Calculated properties

## HfSSe (Cm)
PBEsol results
heat of formation: -1.5 eV per atom

## Ba3ZrTi2O9 (Amm2), +2% biaxial strain in the (001) plane
r²SCAN+D3(BJ)-ATM results
strain energy Es: 11.38 meV/atom
mean in-plane stress σ∥ (positive = tensile): 6.537 GPa